DFT results

B2GP-PLYP-D3(BJ)//ωB97X-D3(BJ) run on gas-phase dissociative ionization e⁻ + WO(OMe) → W(OMe)⁺ + O + 2 e⁻ (remark: not checked against measurements) finished: thermochemical threshold E_th(0 K) = 14.84 eV
CCSD(T)//ωB97X-D3(BJ) run on formation of the RuO(OH)⁺/OH⁻ ion pair in electron collisions with free RuO(OH)₂ molecules (remark: not checked against measurements; some of this molecule's thresholds have a large triples correction; a ground state's spin is unsure) finished: thermochemical threshold E_th(0 K) = 9.90 eV
ωB97M-V//ωB97X-D3(BJ) run on gas-phase ion-pair formation e⁻ + Ti(tBu)Cl3 → Ti(tBu)Cl2⁺ + Cl⁻ + e⁻ (remark: not checked against measurements) finished: thermochemical threshold E_th(0 K) = 7.77 eV
PBE0-D3(BJ)//ωB97X-D3(BJ) run on gas-phase dissociative ionization e⁻ + AlMe(NHMe) → Al(NHMe) + CH3⁺ + 2 e⁻ (remark: not checked against measurements) finished: thermochemical threshold E_th(0 K) = 11.77 eV
r²SCAN-D4//ωB97X-D3(BJ) run on gas-phase dissociative electron attachment e⁻ + IrCp(C2H4)2 → IrCp(C2H4)⁻ + C2H4 (remark: not checked against measurements) finished: thermochemical threshold E_th(0 K) = 1.28 eV
PBE0-D3(BJ)//ωB97X-D3(BJ) run on dissociative ionization of gaseous SiH₂F₂ into SiH₂F + F⁺ + 2 e⁻ by electron impact (remark: not checked against measurements) finished: thermochemical threshold E_th(0 K) = 23.97 eV
r²SCAN-D4//ωB97X-D3(BJ) run on gas-phase dissociative ionization e⁻ + Me2C=CH2 → CH3C(CH)CH3 + H⁺ + 2 e⁻, parent molecule: isobutene finished: thermochemical threshold E_th(0 K) = 18.16 eV
r²SCAN-D4//ωB97X-D3(BJ) run on dissociative ionization of gaseous YCl₂Br into YClBr + Cl⁺ + 2 e⁻ by electron impact (remark: not checked against measurements) finished: thermochemical threshold E_th(0 K) = 18.36 eV
ωB97M-V//ωB97X-D3(BJ) run on TaF₃⁻ formation by electron attachment to gas-phase TaOF₃ with loss of a neutral oxygen atom (remark: not checked against measurements) finished: thermochemical threshold E_th(0 K) = 7.08 eV
r²SCAN-D4//ωB97X-D3(BJ) run on gas-phase dissociative electron attachment e⁻ + Hmmp → mmp⁻ + H, parent molecule: 1-methoxy-2-methyl-2-propanol, mmp: 1-methoxy-2-methyl-2-propoxyl radical (remark: not checked against measurements) finished: thermochemical threshold E_th(0 K) = 2.43 eV
PBE0-D3(BJ)//ωB97X-D3(BJ) run on the gas-phase ion-pair formation e⁻ + BiI3 → BiI2⁺ + I⁻ + e⁻ (remark: not checked against measurements) finished: thermochemical threshold E_th(0 K) = 6.71 eV
PBE0-D3(BJ)//ωB97X-D3(BJ) run on dissociative ionization of gaseous TiHF₂ into TiHF + F⁺ + 2 e⁻ by electron impact (remark: not checked against measurements) finished: thermochemical threshold E_th(0 K) = 23.67 eV
B2GP-PLYP-D3(BJ)//ωB97X-D3(BJ) run on the gas-phase dissociative electron attachment e⁻ + Ru(EtCp)Me(CO) → Ru(EtCp)(CO) + CH3⁻ (remark: not checked against measurements) finished: thermochemical threshold E_th(0 K) = 2.66 eV
ωB97M-V//ωB97X-D3(BJ) run on gas-phase dissociative electron attachment e⁻ + Si(SiMe3)Cl2 → SiCl2 + SiMe3⁻ (remark: not checked against measurements) finished: thermochemical threshold E_th(0 K) = 0.77 eV
PBE0-D3(BJ)//ωB97X-D3(BJ) run on gas-phase dissociative electron attachment e⁻ + SiCl3(dmae) → SiCl2(dmae) + Cl⁻, dmae: 2-dimethylaminoethoxo (remark: not checked against measurements) finished: thermochemical threshold E_th(0 K) = 0.86 eV
B2GP-PLYP-D3(BJ)//ωB97X-D3(BJ) run on the gas-phase ion-pair formation e⁻ + BCl2(StBu) → BCl(StBu)⁺ + Cl⁻ + e⁻ (remark: not checked against measurements) finished: thermochemical threshold E_th(0 K) = 7.77 eV
CCSD(T)//ωB97X-D3(BJ) run on gas-phase dissociative electron attachment e⁻ + c-C4H2F4 → C4HF4⁻ (SMILES FC1(F)[C]=CC1(F)F) + H, parent molecule: 3,3,4,4-tetrafluorocyclobutene (remark: not checked against measurements) finished: thermochemical threshold E_th(0 K) = 2.29 eV
r²SCAN-D4//ωB97X-D3(BJ) run on the gas-phase ion-pair formation e⁻ + MgBr(OH) → Mg(OH)⁺ + Br⁻ + e⁻ (remark: not checked against measurements) finished: thermochemical threshold E_th(0 K) = 8.30 eV
B2GP-PLYP-D3(BJ)//ωB97X-D3(BJ) run on gas-phase ion-pair formation e⁻ + ZnMe2(NH3) → ZnMe(NH3)⁺ + CH3⁻ + e⁻ (remark: not checked against measurements) finished: thermochemical threshold E_th(0 K) = 8.08 eV
ωB97M-V//ωB97X-D3(BJ) run on gas-phase dissociative ionization e⁻ + RuCpEt(CO)2 → RuEt(CO)2 + Cp⁺ + 2 e⁻ (remark: not checked against measurements) finished: thermochemical threshold E_th(0 K) = 12.06 eV
B2GP-PLYP-D3(BJ)//ωB97X-D3(BJ) run on the gas-phase dissociative ionization e⁻ + AlHFCl → AlHCl⁺ + F + 2 e⁻ (remark: not checked against measurements) finished: thermochemical threshold E_th(0 K) = 14.09 eV
ωB97M-V//ωB97X-D3(BJ) run on gas-phase dissociative ionization e⁻ + TiCp(NH2)3 → Ti(NH2)3 + Cp⁺ + 2 e⁻ (remark: not checked against measurements) finished: thermochemical threshold E_th(0 K) = 11.47 eV
ωB97M-V//ωB97X-D3(BJ) run on dissociative electron attachment to gas-phase MoOClBr yielding Br⁻ and MoOCl (remark: not checked against measurements) finished: thermochemical threshold E_th(0 K) = 0.48 eV
PBE0-D3(BJ)//ωB97X-D3(BJ) run on gas-phase dissociative electron attachment e⁻ + Si(CH2tBu)Cl3 → Si(CH2tBu)Cl2⁻ + Cl (remark: not checked against measurements) finished: thermochemical threshold E_th(0 K) = 2.55 eV